When the gas-phase dissociative ionization e⁻ + aniline → Ph + NH2⁺ + 2 e⁻ is calculated with CCSD(T)//ωB97X-D3(BJ), the thermodynamic threshold energy at 0 K is 15.52 eV.
When the reaction O-H* + Ru(tmm)(CO)3 → O-Ru(CO)3(tmm·H)* (Ru(tmm)(CO)3 = tricarbonyl(trimethylenemethane)ruthenium) at a full inhibitor layer of (dimethylamino)trimethylsilane (bound by SiMe3(NMe2) + H* → SiC3H9* + C2H7N; 2.8 per nm²) on Cu2O(100) model of the Cu native oxide, with 5.6 bridging OH sites per nm² (1.43 nm² slab cell, gas phase at 10 Pa) is calculated with transition-state theory on HSE06-D3(BJ)//r²SCAN+rVV10 (remark: not checked against measurements; from a constrained structure, not a true saddle; the final products' energy is unknown; with estimated vibrations), the log10 of the site-normalised net rate (s⁻¹) at 150 °C, parallel reactions not considered is -46.7, the log10 of the site-normalised net rate (s⁻¹) at 250 °C, parallel reactions not considered is -37.9 and the log10 of the site-normalised net rate (s⁻¹) at 350 °C, parallel reactions not considered is -31.9.